First-principles data

- GaAs, Mn_Ga defect, charge 0, spin 2, about C3v symmetry, nucleus: As with 3 Ga at 2.43 to 2.44 Å and 1 Mn at 2.50 Å, 2.5 Å from the atom with the most spin, mean of 3 alike: r²SCAN on HSE06 geometries CQ(⁷⁵As) -82.8 MHz, spin density integrated over the atom's Voronoi cell -0.014 electrons
- reactant complex of the gas-phase reaction MoH2Cp2 + Si(NH2)(OSiH3)3 → MoH(NH2)Cp2 + SiH(OSiH3)3, singlet; second reactant: a molecular model of an amino group on oxide; surface modeled: silicon oxynitride: ωB97X-D3(BJ) Si-H internuclear distance for the bond formed in going from reactants to products 2.87 Å, bond order (Mayer) of the Si–H bond formed on going from reactants to products 0.04
- rutile SnO₂, In_Sn-Nb_Sn pair, lowest-energy configuration for each charge state: HSEsol (remark: the supercell may bias an open shell's anisotropy; not checked against measurements) lowest principal value of the elastic dipole tensor for q = +1, EF = E_VBM (positive = expansive) -1.7 eV, middle principal elastic dipole moment at charge +1, Fermi level at VBM (sign convention: positive expands the crystal) 3.4 eV, largest principal value of the elastic dipole tensor in charge state +1 with the Fermi level at the VBM (positive for lattice expansion) 9.4 eV
- a single In adatom on Au(100): transition-state theory on PBEsol with r²SCAN+rVV10's prefactor (remark: the same calculation in r2SCAN+rVV10 missed its lab check on barriers; the prefactor is assumed, and may be tenfold off) per-path rate constant for adatom exchange with a surface atom at 25 °C 3.9e+06 s⁻¹, per-path rate constant for adatom exchange with a surface atom at 100 °C 5.8e+07 s⁻¹, per-path rate constant for adatom exchange with a surface atom at 250 °C 1.3e+09 s⁻¹, per-path rate constant for adatom exchange with a surface atom at 400 °C 6.9e+09 s⁻¹
- pristine MgO (100) facet, intact adsorbed SiMe2(NMe2)2, adsorbate coverage of 0.71 per nm²: r²SCAN on r²SCAN+rVV10 geometries vacuum level with the adsorbate relative to that of the adsorbate-free surface -0.65 eV
- substitutional H on one Si site 0.4 Å below the Si-terminated ZrSi₂(021) surface, axes c < a < b, H sits at the side of the vacancy, whose formation is included: BEEF-vdW on rescaled rev-vdW-DF2 geometries (remark: the same calculation in rev-vdW-DF2 missed its lab check on pure metals) E_f(H_Si) with μ_H = ½ E(H₂, g) and μ_Si from bulk Si 0.69 eV, segregation energy relative to the equivalent site 5.3 Å below the surface (negative if this site is favored) -1.58 eV
- O vacancy with added N near the interface of SiO₂ on the polar faces of 4H-SiC, depth 0.7 Å from interface 2 into amorphous SiO₂, 4H-SiC C face (0001̄): HISS (remark: one site in one model; not checked against measurements) binding energy of N relative to a free N atom (positive if bound), charge state +1 before and after binding 5.50 eV, binding energy of N relative to a free N atom (positive if bound), charge state 0 before and after binding 4.36 eV, binding energy of N relative to a free N atom (positive if bound), charge state -1 before and after binding 6.36 eV, binding energy with respect to free atomic nitrogen (positive when bound) for EF at the valence band edge of 4H-SiC 5.23 eV, energy released on binding a free N atom with the Fermi level in the middle of the 4H-SiC band gap 4.36 eV, energy gain on capture of a neutral N atom from vacuum (Fermi level at the 4H-SiC conduction-band minimum, positive if exothermic) 5.61 eV
- Mo₃Al in #223, Ru diffusing by the vacancy mechanism, on the Mo sublattice, in a pair with one Mo vacancy: RPBE on r²SCAN geometries (remark: not checked against measurements) solute–vacancy binding enthalpy at 0 K (positive when the pair is bound) 0.33 eV
- amorphous In-Ga-Zn-O (In:Ga:Zn = 1:4:1), O atom (bonded to 3 Ga; to 1 In and 2 Ga without the defect; 2.32 Å from the defect) at an O vacancy holding two H (charge 0; as two H on metals; the missing O was bonded to 1 In, 1 Ga and 2 Zn; nearest metals Zn at 1.9 Å, Zn at 2.0 Å, In at 2.2 Å, Ga at 2.3 Å and Ga at 3.6 Å): r²SCAN (remark: such values missed their lab check; a learned potential made the glass; includes a lasting rearrangement of the glass) ¹⁷O QCC (C_Q) 3.97 MHz, electric field gradient asymmetry parameter 0.45
- amorphous oxide of In and Zn in the atomic ratio 1:2, Zn atom (bonded to 5 O; to 4 O without the defect; 3.99 Å from the defect) at an O vacancy with one H 2.9 Å away (charge -1; as H on metal; the missing O was bonded to 1 In and 3 Zn; the metals nearest to the vacant site are Zn at 1.5 Å, Zn at 1.6 Å, Zn at 1.9 Å, In at 2.7 Å and In at 2.9 Å): LAK on r²SCAN geometries (remark: such values missed their lab check; a learned potential made the glass; metals trap two of the electrons, and in HSE06 such forms are almost never as stable as charge +1) C_Q(⁶⁷Zn) -21.5 MHz
- HfZrO₄ in #7, N_O-N_O pair, polar orthorhombic phase, Hf and Zr in alternate (001) planes, charge +3, spin 1/2, on the O site with 2 Hf and 1 Zr at a mean 2.11 Å and the O site with 2 Hf and 2 Zr at a mean 2.19 Å, about C1 symmetry, nucleus: N with 1 N at 1.17 Å, 2 Hf at 2.26 to 2.70 Å and 1 Zr at 2.42 Å, part of the defect and with the most spin: r²SCAN on HSE06 geometries quadrupolar coupling constant CQ for nitrogen-14 3.46 MHz, spin density integrated over the atom's Voronoi cell 0.449 electrons
- interstitial Ni atom in phosphosilicate glass with P/Si ratio 1/8, defect charge 0, energetically preferred site of each cell, arithmetic mean over cells: r²SCAN (remark: the glass is a bond-switching model) electrons lost by Ni according to Bader charge analysis 0.72 e, total magnetisation 0.7 Bohr magnetons
- SiO2 on Si(001) (model 3), Si atom (bonded to 4 Si at 2.43 to 2.51 Å; 1.8 Å from the defect's centre; 3.4 Å into the Si from the interface) at a Si vacancy with added H (charge 0; spin moment 1 μB; 3.0 Å into the Si from the interface) in a stack: HSE06 (remark: one small model of the interface; atoms move off their sites) IAO partial charge on Si in the ground state -0.10 e
- gaseous GeFI, name: fluoroiodogermylene: G0W0@ωB97X-D3(BJ)//ωB97X-D3(BJ) (remark: not checked against measurements) EB of occupied level 7 (numbered from the HOMO, degenerate levels grouped) 21.3 eV, EB of occupied level 8 (numbered from the HOMO, degenerate levels grouped) 35.9 eV
- polar Pca2₁ phase of Hf₀.₅Zr₀.₅O₂ with 6.25 cat.% Mg and compensating vacancies on 3.12% of O sites, Hf₁₅Zr₁₅Mg₂O₆₂ SQS supercell, one configuration, matched to the polar phase's (111) plane at +2% biaxial strain, own lowest-energy orientation: r²SCAN+rVV10 average AIM (Bader) charge of Mg 1.76 e, average AIM (Bader) charge of Hf 2.73 e, average AIM (Bader) charge of Zr 2.69 e, average AIM (Bader) charge of O -1.37 e
- AlN, Ni_Al defect, charge 0, spin 3/2, about C3v symmetry, nucleus: N with 4 Al at 1.89 to 1.90 Å, 4.78 Å from the atom with the most spin, mean of 9 alike: PBEsol on HSE06 geometries isotropic hyperfine parameter A_iso of ¹⁴N 0.50 MHz, axial part b of the ¹⁴N hyperfine interaction (A∥ = a_iso + 2b) 0.27 MHz, quadrupolar coupling constant CQ for nitrogen-14 -0.04 MHz, spin density integrated over the atom's Voronoi cell 0.013 electrons